Computed values

Compound; Space group; Case; Theory; Calculated minimum direct band gap [eV]
rubidium hexafluorobromate(V); R-3m; in the KBrF6 lattice; HSE06; 5.369
CaTlSbI4Br2; C2; -; HSE06; 3.066